compound  symmetry  theory  result
Ir2SbSn  No. 26  r²SCAN  occupation n_5s per Sb atom 1.6; barycentre of the filled part of the Sb 5s band referenced to the Fermi energy -10.37 eV; occupation n_5p per Sb atom 3.1; barycentre of the filled part of the Sb 5p band referenced to the Fermi energy -4.51 eV
B6Sc2Y  No. 191  r²SCAN  occupation n_4d per Y atom 2.1; barycentre of the filled part of the Y 4d band referenced to the Fermi energy -3.31 eV; occupation n_3d per Sc atom 1.7; barycentre of the filled part of the Sc 3d band referenced to the Fermi energy -2.39 eV; occupation n_2p per B atom 2.5; barycentre of the filled part of the B 2p band referenced to the Fermi energy -3.39 eV
Au2Bi6Pd  No. 14  r2SCAN+rVV10  occupation n_6p per Bi atom 3.1; barycentre of the filled part of the Bi 6p band referenced to the Fermi energy -3.08 eV
MoTaW  No. 156  r²SCAN  occupation n_5d per Ta atom 4.0; barycentre of the filled part of the Ta 5d band referenced to the Fermi energy -2.29 eV; occupation n_5d per W atom 4.9; barycentre of the filled part of the W 5d band referenced to the Fermi energy -2.48 eV; occupation n_4d per Mo atom 5.2; barycentre of the filled part of the Mo 4d band referenced to the Fermi energy -2.49 eV
Sc2Pt2Si3  Cmcm  r²SCAN  occupation n_3d per Sc atom 2.0; barycentre of the filled part of the Sc 3d band referenced to the Fermi energy -2.45 eV; occupation n_5d per Pt atom 9.0; barycentre of the filled part of the Pt 5d band referenced to the Fermi energy -4.60 eV; occupation n_3p per Si atom 3.1; barycentre of the filled part of the Si 3p band referenced to the Fermi energy -4.37 eV
Co  No. 191  r²SCAN  occupation n_3d per Co atom 7.8; barycentre of the filled part of the Co 3d band referenced to the Fermi energy -2.74 eV
Br6Cl2MnPb3  No. 12  r2SCAN+U+rVV10  occupation n_6s per Pb atom 2.0; occupied Pb 6s band centre relative to the VBM -6.36 eV; occupation n_6p per Pb atom 1.3; occupation n_3d per Mn atom 5.2; occupied Mn 3d band centre relative to the VBM -3.19 eV; occupation n_4p per Br atom 5.5
CsNpOsO6  Imma  r²SCAN  occupation n_5p per Cs atom 5.9; occupied Cs 5p band centre relative to the VBM -7.88 eV; occupation n_6d per Np atom 1.6; occupied Np 6d band centre relative to the VBM -4.68 eV; occupation n_5f per Np atom 3.6; occupied Np 5f band centre relative to the VBM -2.43 eV
FeSi2  C2/m  r²SCAN  occupation n_3d per Fe atom 7.2; barycentre of the filled part of the Fe 3d band referenced to the Fermi energy -2.48 eV; occupation n_3p per Si atom 2.7; barycentre of the filled part of the Si 3p band referenced to the Fermi energy -5.07 eV
PtSe  No. 84  r²SCAN  occupation n_5d per Pt atom 8.8; occupied Pt 5d band centre relative to the VBM -2.50 eV; occupation n_4p per Se atom 4.3; occupied Se 4p band centre relative to the VBM -4.17 eV
ClH5Na6  No. 12  r²SCAN  occupation n_1s per H atom 1.6; occupied H 1s band centre relative to the VBM -0.65 eV; occupation n_3p per Cl atom 5.8; occupied Cl 3p band centre relative to the VBM -2.93 eV
MnRhSi  No. 62  r²SCAN  occupation n_3d per Mn atom 5.6; barycentre of the filled part of the Mn 3d band referenced to the Fermi energy -3.08 eV; occupation n_4d per Rh atom 8.5; barycentre of the filled part of the Rh 4d band referenced to the Fermi energy -3.48 eV; occupation n_3p per Si atom 3.0; barycentre of the filled part of the Si 3p band referenced to the Fermi energy -4.27 eV
RbCaLaCl6  P-31c  r2SCAN+rVV10  occupation n_4p per Rb atom 6.0; occupied Rb 4p band centre relative to the VBM -7.89 eV; occupation n_5d per La atom 1.5; occupation n_4f per La atom 0.2; occupied La 4f band centre relative to the VBM -0.43 eV; occupation n_3p per Cl atom 5.6
Br2F2PbSr  No. 99  r²SCAN  occupation n_2p per F atom 5.7; occupied F 2p band centre relative to the VBM -3.38 eV
C5H6N2O4  C2/c  r2SCAN+rVV10  occupation n_2p per C atom 2.9; occupied C 2p band centre relative to the VBM -3.54 eV; occupation n_1s per H atom 0.7; occupied H 1s band centre relative to the VBM -5.01 eV; occupation n_2p per O atom 4.4; occupied O 2p band centre relative to the VBM -2.54 eV
Ir3RhV2  No. 65  r²SCAN  occupation n_3d per V atom 3.8; barycentre of the filled part of the V 3d band referenced to the Fermi energy -2.46 eV; occupation n_4d per Rh atom 8.2; barycentre of the filled part of the Rh 4d band referenced to the Fermi energy -3.47 eV; occupation n_5d per Ir atom 7.9; barycentre of the filled part of the Ir 5d band referenced to the Fermi energy -3.63 eV